Simulation summary

ordered Mg3Pd4Sb0.5As0.5 (P2/m, no. 10), ε_biax = +0.5% in the (001) plane by PET-MAD-S 1.6 (machine-learned potential) => mean atomic volume 16.1 Å3/atom